Computed values

Formula	Symmetry	Theory	Remark	Highest phonon wavenumber at q = 0 (without LO–TO splitting) [1/cm]
tetragonal TlGa₂AlAs₄ (thallium gallium aluminum arsenide)	No. 121	PET-OMAD-S (machine-learned potential)	without LO-TO splitting	358